DFT results

When one impact of a neutral 35 eV Ar atom on bare silicon (100) with p(2×2) dimer buckling (at normal incidence, lateral offsets 1.79 Å from Si at the top and 0.84 Å from Si 1.4 Å down from the top, surface at 0 K) is calculated with r²SCAN+rVV10 on r²SCAN geometries (remark: not checked against measurements; not converged with the k-mesh; one trajectory, not a mean), the residual energy change ΔE (relaxed slab and departed species at rest minus unperturbed slab and free projectile) is 6.74 eV.